Computed values

According to HSE06, the (0001) surface of La3Y2 in R-3m (14.6 Å film) (remark: doubtful: it includes the strain energy of another functional's geometry) has a γ_surf of 0.69 J m⁻².
At the PBEsol level, a (11-20)-oriented surface of rhombohedral InCuS₂ in R3m, No. 160 (5.8 Å thick film) shows a γ_surf of 0.45 J m⁻².
According to SevenNet-0 (machine-learned potential), a (110)-oriented surface of monoclinic ordered In₀.₅Al₀.₅S in C2/m, No. 12 (10.1 Å thick film) has a γ_surf of 0.39 J m⁻².
At the LDA level, a (110)-oriented surface of tetragonal Al₂CO in I-42d, No. 122 (4.7 Å thick film) (remark: doubtful: it includes the strain energy of another functional's geometry) shows a γ_surf of 2.33 J m⁻².